Simulation summary

r2SCAN run on Mg2Ni2Al (space group Immm), +2.25% shear strain between [001] and [100] finished: density of states within about 0.2 eV of the Fermi level = 0.421 states/eV per atom, energy relative to the unstrained cell = 1.217 meV/atom, shear stress = 1.126 GPa
r²SCAN+D3(BJ) run on NbWSe4 (space group Pm) finished: density of states within about 0.2 eV of the Fermi level = 0.444 states/eV per atom, shear modulus (Hill average) = 33.70 GPa, Young's modulus (Hill average) = 82.75 GPa, Poisson's ratio (Hill average) = 0.228
OFR2 run on V4Mn5 (space group I4/mmm, No. 139) finished: density of states within about 0.2 eV of the Fermi level = 0.913 states/eV per atom
PBEsol run on Ti2V2CN3 (space group Cmmm) finished: density of states within about 0.2 eV of the Fermi level = 0.525 states/eV per atom
LAK run on FeCoPdNi (space group P2/m), +1% biaxial strain in the (001) plane, other dimensions held finished: density of states within about 0.2 eV of the Fermi level = 0.554 states/eV per atom, mean Fermi velocity = 4.297 10⁵ m/s, spin polarisation near the Fermi level = -54.54 %, largest spin moment on one atom = 3.156 μB
r2SCAN run on InNi4Ga3 (space group R-3m), +4.5% uniaxial strain along [11-20] finished: density of states within about 0.2 eV of the Fermi level = 0.417 states/eV per atom, energy relative to the unstrained cell = 9.042 meV/atom, uniaxial stress, positive in tension = 5.255 GPa
MS-B86bl run on NbPd2Al (space group P63/mmc) finished: density of states within about 0.2 eV of the Fermi level = 0.651 states/eV per atom
LDA run on FeTi2Si2 (space group P4/mbm, No. 127), +1.5% isotropic strain within the (100) plane finished: density of states within about 0.2 eV of the Fermi level = 0.828 states/eV per atom, largest spin moment on one atom = 0.029 μB
rMGGAC run on niobium monoxide (NbO) (space group Pm-3m, No. 221), ε_[111] = +1.5%, uniaxial finished: density of states within about 0.2 eV of the Fermi level = 0.345 states/eV per atom
PBEsol run on CrCo3 (space group I4/mmm, No. 139), -0.5% isotropic strain within the (001) plane (remark: doubtful) finished: density of states within about 0.2 eV of the Fermi level = 1.251 states/eV per atom, mean Fermi velocity = 2.442 10⁵ m/s, spin polarisation near the Fermi level = -20.08 %, largest spin moment on one atom = 0.941 μB, energy relative to the unstrained cell = 0.678 meV/atom, mean in-plane stress, positive in tension = -1.988 GPa
r²SCAN+rVV10 run on K2TiN2 (space group P-3m1) finished: density of states within about 0.2 eV of the Fermi level = 0.450 states/eV per atom
LDA run on Nb5MnIr4 (space group P4/mmm, No. 123) finished: density of states within about 0.2 eV of the Fermi level = 0.800 states/eV per atom
r2SCAN run on Cs2WBr4I2 (space group I4/mmm, No. 139) (remark: doubtful: a missing or small moment may come from starting with too little spin, or none) finished: density of states within about 0.2 eV of the Fermi level = 1.320 states/eV per atom
WC run on Pt2Cu2Mn (space group R-3m, No. 166), in the Pt2Cu2Al lattice finished: density of states within about 0.2 eV of the Fermi level = 0.704 states/eV per atom, spin polarisation near the Fermi level = -32.33 %, largest spin moment on one atom = 3.527 μB
r2SCAN run on TiWCu2Rh2 (space group Imm2, No. 44) finished: density of states within about 0.2 eV of the Fermi level = 0.947 states/eV per atom
PBEsol run on Cu2Si3 (space group P-3m1, No. 164) finished: density of states within about 0.2 eV of the Fermi level = 0.382 states/eV per atom